Simulation summary

formula; system; method; TS distance between the H and C atoms that become bonded [angstrom]; TS distance between the Si and O atoms that become bonded [angstrom]; d(O–H) at the TS (bond cleaved) [angstrom]; d(Si–C) at the TS (bond cleaved) [angstrom]; lower bound on ν_imag at the transition state [cm⁻¹]
α-cristobalite SiO2(101) with 4.9 single silanols per nm²; "reaction O-Si(nPr)(OMe)2* + H2O → O-Si(OH)(OMe)2* + C3H8 (co-reactant's ligand exchange; following O-H* + Si(nPr)(OMe)3 → O-Si(nPr)(OMe)2* + MeOH; the grafted Si is bonded to one O of the surface), 1.63 nm² cell"; r2SCAN+rVV10; 1.33; 1.89; 1.28; 2.16; 1085